DFT results

A H–Se defect pair (H_i–Se_S) in molybdenite (molybdenum disulfide) in P63/mmc (2H polytype, at the measured lattice, charge +1, atom: S with 1 H at 1.37 Å and 3 Mo at 2.37 Å, 1.4 Å from the defect) was studied in HSE06 ΔSCF on r2SCAN geometries (remark: such values missed their lab check, which had only other elements), where its core-level S 2p binding-energy shift (relative to the perfect crystal) equals 2.19 eV.

Within r2SCAN ΔSCF, a S–O defect pair (S_C–O_C) in 4H-silicon carbide (4H polytype, charge 0, on the C site with 4 Si at 1.89 Å and the C site with 4 Si at 1.88 to 1.90 Å, atom: S with 4 Si at 2.12 to 2.58 Å and 1 O at 2.44 Å, part of the defect) (remark: such values missed their lab check, which had only other elements) is found to have a core-level S 2p binding-energy shift (relative to S on C's site at charge +2) of -1.63 eV, an initial-state part of the S 2p shift (relative to S on C's site at charge +2) of -1.68 eV and a final-state (screening) part of the S 2p shift (relative to S on C's site at charge +2) of 0.05 eV.

A S–C defect pair (S_O–C_O) in monoclinic hafnium oxide in P21/c (charge +2, on the O site with 3 Hf at 2.04 to 2.14 Å, atom: S with 1 C at 1.84 Å and 6 Hf at 2.41 to 3.35 Å, part of the defect) was studied in PBEsol ΔSCF on r2SCAN geometries (remark: such values missed their lab check, which had only other elements), where its core-level S 2p binding-energy shift (relative to S on O's site at charge 0) equals 1.71 eV.

A S–B defect pair (S_N–B_Al) in aluminum nitride (charge -1, atom: S with 3 Al at 2.17 to 2.20 Å and 1 B at 2.72 Å, part of the defect) was studied in HSE06 ΔSCF on r2SCAN geometries (remark: such values missed their lab check, which had only other elements), where its core-level S 2p binding-energy shift (relative to S on N's site at charge +1) equals -1.93 eV.

Within r2SCAN ΔSCF, a vacancy–S defect pair (Va_Ga–S_As) in CuAu-I ordered GaInAs2 (In and Ga in alternate (001) planes (the real alloy is mostly random), charge -2, atom: S with 1 Ga at 2.35 Å and 2 In at 2.56 Å, part of the defect) (remark: such values missed their lab check, which had only other elements; one k-point can split like atoms by about 0.3 eV) is found to have a core-level S 2p binding-energy shift (relative to S on As's site at charge +1) of -1.16 eV, an initial-state part of the S 2p shift (relative to S on As's site at charge +1) of -1.31 eV and a final-state (screening) part of the S 2p shift (relative to S on As's site at charge +1) of 0.15 eV.

Li on Ga's site next to S on O's site in beta-Ga2O3 in C2/m (charge -2, on the O site with 3 Ga at 1.84 to 1.94 Å and the Ga site with 4 O at 1.84 to 1.87 Å, atom: S with 2 Ga at 2.24 Å, 1 Li at 2.27 Å and 2 O at 2.86 to 2.87 Å, part of the defect) was studied in PBEsol ΔSCF on r2SCAN geometries (remark: such values missed their lab check, which had only other elements), where its core-level S 2p binding-energy shift (relative to S on O's site at charge 0) equals -1.51 eV.

Within HSE06 ΔSCF on r2SCAN geometries, a Pb dopant on a Zn site (Pb_Zn) in zinc-blende ZnS in F-43m (charge 0, atom: S with 3 Zn at 2.31 Å and 1 Pb at 2.74 Å, 2.7 Å from the defect) (remark: such values missed their lab check, which had only other elements) is found to have a core-level S 2p binding-energy shift (relative to the perfect crystal) of -0.51 eV.

Within HSE06 ΔSCF on r2SCAN geometries, a S–In defect pair (S_Ge–In_Ge) in germanium (at the measured lattice, charge +1, atom: S with 3 Ge at 2.46 to 2.47 Å and 1 In at 2.68 Å, part of the defect) (remark: such values missed their lab check, which had only other elements; one k-point can split like atoms by about 0.3 eV) is found to have a core-level S 2p binding-energy shift (relative to S on Ge's site at charge 0) of 0.86 eV.